Simulation summary

We ran DFT-r2SCAN on an O atom (bonded to 3 In and 1 Zn at 2.00 to 2.20 Å) in amorphous InGaZnO4 (cooled at 270 K/ps) (defect-free, quenched sample 3) (remark: such values missed their lab check; a learned potential made the glass) and found that its ¹⁷O NMR quadrupolar coupling parameter C_Q is 3.33 MHz and its asymmetry parameter η of the electric field gradient tensor is 0.70.